compound; system; functional; remark; net s spin on the atom (in its PAW sphere) [electrons]; net p spin on the atom (in its PAW sphere) [electrons]; net d spin on the atom (in its PAW sphere) [electrons]
am-InGaZnO₄; "Ga atom (neighbours O at 1.83, 1.83, 1.86 and 1.89 Å; nearest metal Zn at 2.92 Å; 4.07 Å from the defect) at interstitial H (charge 0; as H on metal; nearest metals Zn at 1.8 Å, Zn at 2.7 Å, Ga at 3.0 Å, Ga at 3.3 Å and Ga at 3.3 Å)"; LAK on r²SCAN geometries; "a learned potential made the glass; this form is never the stable one in HSE06"; 0.000; 0.003; 0.003